Computed values

TM run on Mg2ZnSSe2 in P3m1, on the lattice of Cd2ZnSSe2 finished: computed smallest direct gap = 1.878 eV
DFT-HSE06 run on ordered Cd₀.₇₅Zn₀.₂₅Se₀.₇₅Te₀.₂₅ in Pm, (010)-plane biaxial strain: -2.4% finished: computed smallest direct gap = 1.649 eV, energy relative to the unstrained structure = 7.801 meV per atom, average in-plane stress (σxx + σyy)/2 (tensile > 0) = -1.754 GPa